Simulation summary

Compound	Symmetry	Case	Method	Average DOS within approximately ±0.4 eV of the Fermi level [states/eV per atom]	Strain energy E$_s$ [meV/atom]	Average of the two in-plane principal stresses (tension taken as positive) [GPa]
ZrTi7Au2Ag2	I4mm	+2.25% biaxial strain in the (001) plane, other dimensions held	r2SCAN	0.708	12.82	5.448